Task: estimate the r2SCAN result for CaAl<sub>2</sub>O(BO<sub>3</sub>)<sub>2</sub> [#167] (temperature: 600 K).
Answer: cubic anharmonic force as a percentage of the harmonic force at classical thermal displacements 19, % of heat-carrying phonon scattering from 4ph processes 39 and percentage contribution of tunneling to thermal conductivity 36

Q: What does r2SCAN give for Cu<sub>2</sub>MnGaSe<sub>4</sub> [#82] (temperature: 300 K)?
A: The cubic anharmonic force as a percentage of the harmonic force at classical thermal displacements is 23, the % of heat-carrying phonon scattering from 4ph processes is 16 and the percentage contribution of tunneling to thermal conductivity is 1.

Task: estimate the r2SCAN result for HoOCl [#129] (temperature: 300 K).
Answer: cubic anharmonic force as a percentage of the harmonic force at classical thermal displacements 13, % of heat-carrying phonon scattering from 4ph processes 11 and percentage contribution of tunneling to thermal conductivity 3

Q: What does r2SCAN give for Y(CN<sub>2</sub>)F [#63] (temperature: 300 K)?
A: The cubic anharmonic force as a percentage of the harmonic force at classical thermal displacements is 15, the % of heat-carrying phonon scattering from 4ph processes is 7 and the percentage contribution of tunneling to thermal conductivity is 5.